Calculated properties

An Al_P^{0} center (site 4 of 6) in GaAl4BP6 (P1) (vs. pure elements, 24 atoms/cell) was studied in r2SCAN, where its ΔEf equals 4.55 eV.

A Va_Ir^{0} center in YIrZn4 (F-43m) (vs. pure elements, 24 atoms/cell) was studied in TM (remark: doubtful: it includes the strain energy of another functional's geometry), where its ΔEf equals 3.18 eV.

Within r2SCAN-L, a neutral Y vacancy (site 2 of 2) in Y3TaPt12 (P4/mmm) (32-atom cell, from the pure elements) (remark: doubtful: it includes the strain energy of another functional's geometry) is found to have a ΔEf of 5.01 eV.

Within vdW-DF-cx, a Va_Cu^{0} center (6-fold site) in CaCu2Zn2 (I4/mmm) (vs. pure elements, 30 atoms/cell) (remark: doubtful: it includes the strain energy of another functional's geometry) is found to have a ΔEf of 0.77 eV.

Within HSE06, a neutral Ni-on-Nb antisite in NbNi5 (F-43m) (24-atom cell, Nb-rich) (remark: doubtful: it includes the strain energy of another functional's geometry) is found to have a ΔEf of 0.49 eV.

Within MACE-MPA-0 (machine-learned potential), a neutral Al-on-Fe antisite in TiFe2Al (Fm-3m) (32-atom cell, from the pure elements) is found to have a ΔEf of 0.45 eV.

Within MACE-MPA-0+D3(BJ) (machine-learned potential), a Cu_i^{0} center in Cs2SrMgBi2 (P-4m2) (vs. pure elements, 24 atoms/cell) (remark: doubtful) is found to have a ΔEf of 1.12 eV.

Within HSE06, a S_Te^{0} center in MgZn5S5Te (P3m1) (vs. pure elements, 48 atoms/cell) is found to have a ΔEf of -1.19 eV.

Within rVV10, an O_i^{0} center in FeAs2O (Pmc2_1) (vs. pure elements, 32 atoms/cell) is found to have a ΔEf of -1.95 eV.

Within vdW-DF3-opt2, a Te_S^{0} center (site 4 of 4) in a sheet of W2MoS4Te2 (vs. pure elements, 27 atoms/cell) (remark: doubtful: it includes the strain energy of another functional's geometry) is found to have a ΔEf of 1.16 eV.

Within PBEsol, a Va_Sn^{0} center (site 1 of 2) in PbSnO3 (C2/c) (vs. pure elements, 40 atoms/cell) is found to have a ΔEf of 6.00 eV.

Within PBEsol, a neutral Ge-on-Pd antisite in PdGeTe (P213) (24-atom cell, from the pure elements) is found to have a ΔEf of 1.34 eV.

Within MACE-MPA-0 (machine-learned potential), a neutral Cu vacancy (site 1 of 2) in MgCu6Al (P-6m2) (24-atom cell, from the pure elements) is found to have a ΔEf of 0.87 eV.

A Va_Rh^{0} center in La4RhGa3 (Pmm2) (vs. pure elements, 32 atoms/cell) was studied in SevenNet-0 (machine-learned potential), where its ΔEf equals 1.84 eV.

Within PBEsol, a Va_O^{0} center (site 2 of 6) in In2CrMnO6 (P1) (vs. pure elements, 30 atoms/cell) is found to have a ΔEf of 3.98 eV.

A Va_In^{0} center in Ir3InB (Pm-3m) (vs. pure elements, 40 atoms/cell) was studied in PET-MAD-S 1.6 (machine-learned potential), where its ΔEf equals 3.04 eV.

A Pd_S^{0} center in PdV2S2Se4 (C2/m) (vs. pure elements, 27 atoms/cell) was studied in rVV10, where its ΔEf equals 1.63 eV.

A Va_Cr^{0} center in NbMoCr4 (F-43m) (vs. pure elements, 24 atoms/cell) was studied in HSE06 (remark: doubtful: it includes the strain energy of another functional's geometry), where its ΔEf equals 1.40 eV.

A Va_Nb^{0} center (site 1 of 3) in Nb5W2 (I4/mmm) (35-atom simulation cell, W-rich chemical potentials) was studied in PBEsol, where its ΔEf equals 3.08 eV.

A Va_In^{0} center in ordered BaIn0.5Ga1.5 (Fmmm) (vs. pure elements, 24 atoms/cell) was studied in LDA (remark: doubtful: it includes the strain energy of another functional's geometry), where its ΔEf equals 1.72 eV.

A Va_Nb^{0} center in TiNbAl2 (P4/mmm) (vs. pure elements, 32 atoms/cell) was studied in MS0 (remark: doubtful: it includes the strain energy of another functional's geometry), where its ΔEf equals 1.71 eV.

Within r2SCAN, a B_i^{0} center in Zr3TiMoC5 (Cm) (vs. pure elements, 30 atoms/cell) (remark: doubtful: it includes the strain energy of another functional's geometry) is found to have a ΔEf of 1.50 eV.

An Al_Ru^{0} center (next to 8 Al, 1 Ni and 5 Ru) in Ru2NiAl2 (I4mm) (vs. pure elements, 25 atoms/cell) was studied in LDA (remark: doubtful: it includes the strain energy of another functional's geometry), where its ΔEf equals 0.18 eV.

A Co_Fe^{0} center (next to 3 Co, 7 Fe and 4 Ge) in Fe4CoGe2 (R-3m) (vs. pure elements, 28 atoms/cell) was studied in MACE-MPA-0 (machine-learned potential), where its ΔEf equals -0.12 eV.